## tetragonal SnCuPd₂ (I4/mmm)
r²SCAN results
theoretical density: 10.67 g/cm³
formation energy ΔEcp relative to the most competing phases: 11 meV/atom
E_coh: 4.22 eV/atom
density of states at the Fermi energy: 0.36 per eV per atom
experiment: SnCuPd2 (cabriite, Pmmm): density 10.73 g/cm³ (X-ray density)

## tetragonal InPS₄ (I4̄)
r²SCAN results
largest principal effective mass of holes: 1.22 m0
energy separation to the next band at the valence band maximum: 0.52 eV
minimum energy separation to the next conduction band for states near the CBM: 0.40 eV
smallest energy separation to the next band among states near the valence band maximum: 0.38 eV
limited conduction-band density-of-states mass md from r²SCAN: 0.48 m0

## Sc3InO (Pm-3m)
PBEsol, quasi-harmonic to first order results
average αL (PBEsol, 300–1000 K): 12.8 ppm/K
αL (directional mean, 300 K, PBEsol): 11.4 ppm/K
PBEsol Grüneisen parameter γ at 300 K: 1.61

## tetragonal Hg₄Cu₂K (P4/mmm)
r2SCAN+rVV10 results
hyperbolic bandwidth: 1.23 eV
metric chroma (C*): 5
CIELAB lightness: 90
a* value: -1
CIELAB b*: 5
lowest principal plasma energy: 2.20 eV

## hexagonal Be₄VC₃ (P6₃/mmc)
r²SCAN results
theoretical density: 3.50 g/cm³
formation energy ΔEcp relative to the most competing phases: 78 meV/atom
E_coh: 5.63 eV/atom
density of states at the Fermi energy: 0.15 per eV per atom

## hexagonal W₃CsO₉ (P6/mmm)
r2SCAN+rVV10 results
Drude plasma energy (maximum over directions): 4.72 eV
plasma frequency anisotropy ωp,max/ωp,mid: 1.7

## Hg3Se2Cl2 (I213)
r²SCAN results
E_form: -0.57 eV/atom

## orthorhombic MgRb₂SiO₄ (Cmc2₁)
DD-r2SCANH with spin-orbit coupling results
calculated band-gap energy: 7.81 eV

## BiSbO2I2 (P4mm)
r2SCAN+rVV10 results
lightest principal electron mass: 0.20 m0
heaviest principal electron mass: 21.77 m0
electron effective mass for density of states calculations: 0.78 m0
splitting between the lowest and next conduction bands at the conduction band minimum: 0.76 eV
minimum energy separation to the next conduction band for states near the CBM: 0.64 eV
mh* along the lightest direction: 0.58 m0

## AuSb6 (R-3)
r²SCAN results
E_form: 0.03 eV/atom

## AgO (Fm-3m), wavelength: 633, thickness: 10
r²SCAN results
CIELAB b*: 20
metric chroma (C*): 21
flat-surface solar absorptance: 15 %
light transmittance τv of a layer of thickness 10 nm under daylight illumination: 77 %
hyperbolic bandwidth: 0.00 eV
reflectivity difference ΔR between polarisations at λ = 633 nm: 0 points

## triclinic Cs₃As₇ (P1)
r²SCAN results
calculated smallest direct band-gap energy Eg,dir: 1.96 eV

## tetragonal In₄PtIrLi (P4/mmm)
phonons alone in PBEsol, at 300 K results
electron mean free path λ (300 K): 11.8 nm

## cubic Mg₂LaCa (Fm3̄m)
r²SCAN results
theoretical density: 3.00 g/cm³
formation energy ΔEcp relative to the most competing phases: -7 meV/atom
E_coh: 2.48 eV/atom
density of states at the Fermi energy: 1.01 per eV per atom

## trigonal ScSeCl (P3m1), temperature: 600, doping: 21
scattering in proportion to the density of states in r2SCAN with spin-orbit coupling results
Seebeck coefficient at 600 K and an electron concentration of 10²¹ cm⁻³ with a scattering rate proportional to the density of states: -187 μV/K
Seebeck coefficient α with DOS-proportional scattering at a p-type doping level of 10²¹ cm⁻³ and 600 K: 82 μV/K

## cubic IrScS (F4̄3m)
HSE06 results
calculated band-gap energy: 0.00 eV

## InRhF6 (R-3)
r2SCAN+rVV10 results
theoretical density: 5.45 g/cm³
formation energy ΔEcp relative to the most competing phases: 24 meV/atom
E_coh: 4.04 eV/atom

## cubic CdHgLi₂ (Fm3̄m)
r2SCAN with the coupling to phonons results
γ (r2SCAN): 4.42 mJ/(mol K²)

## tetragonal Tl₂Se₂Br (I4/mmm)
r2SCAN+rVV10 results
volume per atom: 28.8 Å³/atom

## Hf2V3Os (R-3m)
r²SCAN results
E_form: -0.39 eV/atom

## cubic PtCa₃Sr (Pm3̄m)
r²SCAN results
theoretical density: 3.58 g/cm³
formation energy ΔEcp relative to the most competing phases: 38 meV/atom
E_coh: 3.22 eV/atom
density of states at the Fermi energy: 0.64 per eV per atom

## tetragonal RhMg₂ (I4/mmm)
GGA-PBEsol results
volume per atom: 16.8 Å³/atom

## Mn3GaN (Pm-3m)
r²SCAN results
net spin moment: 0.70 μB/atom

## tetragonal KBH₄ (P4̄m2)
r²SCAN results
net spin moment: 0.00 μB/atom